First-principles data

Task: estimate the HSE06-D3(BJ)//r2SCAN+rVV10 result for the reaction [C4H7O2]* + Ru(tmm)(CO)3 → [C4H7O2]Ru(tmm)(CO)2* + CO (Ru(tmm)(CO)3 = tricarbonyl(trimethylenemethane)ruthenium) at a full inhibitor layer of butanoic acid (bound by nPrCOOH + OH* → C4H7O2* + H2O; 3.4 per nm²) on amorphous SiO2 with 4.1×10¹⁴ OH/cm² (cell footprint 1.45 nm²) (remark: not checked against measurements; an unconfirmed saddle; one patch of a glass that a learned potential made; the slab has a lower form).
Answer: E_TS relative to the separated reactants 1.32 eV and ΔE‡ (from the adsorbed state) 2.01 eV

Task: estimate the optB88-vdW//r2SCAN+rVV10 result for the reaction O-[C4H12NSi]* + MoO2Cl2 → O-MoOCl2(O[C4H12NSi])* at a full inhibitor layer of bis(dimethylamino)dimethylsilane (bound by SiMe2(NMe2)2 + H* → SiC4H12N* + C2H7N; 2.0 per nm²) on β-Si3N4(0001) with 6.0 OH and 6.0 NH per nm² (1.50 nm² cell) (remark: not checked against measurements; from a constrained structure, not a true saddle; the slab has a lower form).
Answer: E_TS relative to the separated reactants 1.72 eV and ΔE‡ (from the adsorbed state) 2.38 eV